Computed values

compound; symmetry; case; theory; result
TiV3In2C2 (titanium vanadium indium carbide); #156; -; r²SCAN; density of states within about 0.4 eV of the Fermi energy 0.607 states/eV per atom
PdRh2PtAg2; C2/m; -; r²SCAN; "density of states within about 0.4 eV of the Fermi energy 1.204 states/eV per atom; enthalpy of mixing ΔH_mix from the P2/m end members RhPtAg and PdRhAg -3.082 meV/atom"
Sn6GeSi5; Pm; neutral F interstitial, 24-atom cell; PBEsol; density of states within about 0.4 eV of the Fermi energy 0.190 states/eV per atom
C3 P1 Zr4; #194; Ta atom occupying a Zr lattice site (6-fold site), 1 in 24; PBEsol; density of states within about 0.4 eV of the Fermi energy 0.239 states/eV per atom
C11b Cr2Al; I4/mmm; Cd substituting for Al, 1 in 9; r²SCAN+rVV10; density of states within about 0.4 eV of the Fermi energy 0.717 states/eV per atom
Sb3 Se4; #166; -; LDA; density of states within about 0.4 eV of the Fermi energy 0.374 states/eV per atom
BaCu8P4 (barium copper phosphide); #2; Au atom occupying a Cu lattice site (11-fold site), 1 in 16; r²SCAN+SOC; density of states within about 0.4 eV of the Fermi energy 0.312 states/eV per atom
Y-Pt-Al compound YPt2Al3; #191; -; rev-vdW-DF2; density of states within about 0.4 eV of the Fermi energy 0.397 states/eV per atom